{"formula": "a-InGaZnO4 (low density, 5.24 g/cc)", "case": "Ga atom (with a share of the trapped electrons; neighbours O at 1.84, 1.84 and 2.00 Å; nearest metal Ga at 2.42 Å; 3.32 Å from the defect) at interstitial H (charge -1; as a hydroxyl; nearest metals Zn at 2.5 Å, Ga at 2.7 Å, In at 2.9 Å, Ga at 3.3 Å and Ga at 3.6 Å)", "xc": "HSE06 on r2SCAN geometries", "remark": "such values missed their lab check; a learned potential made the glass; metals trap two of the electrons, and in HSE06 such forms are almost never as stable as charge +1; includes a lasting rearrangement of the glass", "quadrupole interaction constant C_Q of the ⁷¹Ga nucleus [MHz]": 26.8, "quadrupolar asymmetry parameter ηQ": 0.35}